DFT results

With SOGGA11, we obtain for In2Ti2P (R-3m, No. 166) a density of states N(E) averaged over approximately E_F ± 0.4 eV of 0.703 states/eV per atom.
With r²SCAN+SOC, we obtain for ordered W0.8Mo0.2 (I4/m, No. 87) a density of states N(E) averaged over approximately E_F ± 0.4 eV of 0.446 states/eV per atom.